DFT results

Formula  Space group  Method  V$_{zz}$(Pd) [×10²¹ V/m²]  Asymmetry parameter of the electric field gradient at Pd  abs(C$_{Q}$) for Pd [MHz]  max. NQR freq. (Pd) [MHz]  V$_{zz}$(Al) [×10²¹ V/m²]  Asymmetry parameter of the electric field gradient at Al
MnRhPdAl  I$\bar{4}$m2  r2SCAN  3.85  0.00  61.4  18.4  -0.24  0.00